Compound, Space group, Case, Functional, Result
Nb-Pt-Au compound Nb2Pt9Au, No. 123, "neutral Nb vacancy defect, 24-atom cell", PBEsol, DOS within ~0.4 eV of E_F 0.764 states/eV per atom
titanium molybdenum vanadium sulfide TiMo2VS8, No. 156, "Se replacing S (site 2 of 8), 1 in 24", r²SCAN, DOS within ~0.4 eV of E_F 0.193 states/eV per atom; spin polarisation near the Fermi level -20.77 %; net spin magnetisation per cell 2.898 μ_B; maximum site-projected spin moment 0.988 μ_B
Hf3Ti2C5, Immm, -, HSE03, DOS within ~0.4 eV of E_F 0.112 states/eV per atom
L12 Ni3Pt, -, "Al replacing Pt, 1 in 8", AM05, DOS within ~0.4 eV of E_F 1.511 states/eV per atom; spin polarisation near the Fermi level -50.19 %; net spin magnetisation per cell 16.9 μ_B; maximum site-projected spin moment 0.649 μ_B
hafnium tantalum niobium carbide Hf2Ta4NbC7, No. 107, "B replacing C (site 7 of 7), 7.14% B", vdW-DF-cx, DOS within ~0.4 eV of E_F 0.290 states/eV per atom
Y8CN3, No. 166, -, HSE06, DOS within ~0.4 eV of E_F 0.506 states/eV per atom
yttrium gold antimonide Y5Au2Sb, No. 140, "Ag replacing Au, 1 in 8", optB88-vdW, DOS within ~0.4 eV of E_F 0.935 states/eV per atom
copper oxide CuO, No. 131, "P replacing O, 12.5% P", MS-B86bl, DOS within ~0.4 eV of E_F 0.462 states/eV per atom